Task: estimate the LDA+SOC result for trigonal SnPtS4 (space group P-3m1) (remark: doubtful: it includes the strain energy of another functional's geometry).
Answer: formation enthalpy -0.51 eV per atom

Task: estimate the SevenNet-l3i5 (machine-learned potential) result for trigonal Na2CuClBr2 (space group P3m1) (remark: doubtful: it includes the strain energy of another functional's geometry).
Answer: formation enthalpy -1.17 eV per atom

Task: estimate the PBEsol+SOC result for trigonal Ge5Si7 (space group P3m1) (remark: doubtful: it includes the strain energy of another functional's geometry).
Answer: formation enthalpy 0.04 eV per atom

Q: What does vdW-DF-cx give for monoclinic VPtTe4 (space group P2/m) (remark: doubtful: it includes the strain energy of another functional's geometry)?
A: The formation enthalpy is -0.25 eV per atom.

Task: estimate the LDA result for monoclinic ZrTi3Si3Ge (space group Pm).
Answer: formation enthalpy -0.84 eV per atom

Q: What does PBE give for orthorhombic Mn5Fe5Si2C2 (space group Cmcm)?
A: The formation enthalpy is -0.16 eV per atom.

Q: What does PET-MAD-S 1.6 (machine-learned potential) give for InGaAsSb (space group Pmm2)?
A: The formation enthalpy is -0.28 eV per atom.

Q: What does LDA give for LiGaO2 (space group P4mm)?
A: The formation enthalpy is -1.85 eV per atom.

Task: estimate the r2SCAN result for monoclinic Al3AsSb2 (space group Cc).
Answer: formation enthalpy -0.36 eV per atom

Q: What does r2SCAN+D3(BJ) give for NaP2SbSe6 (space group C2)?
A: The formation enthalpy is -0.40 eV per atom.

Q: What does PBE give for SrAl2HfO6 (space group Imm2)?
A: The formation enthalpy is -3.03 eV per atom.

Task: estimate the revPBE result for rhombohedral W2CSi (space group R-3m).
Answer: formation enthalpy 0.11 eV per atom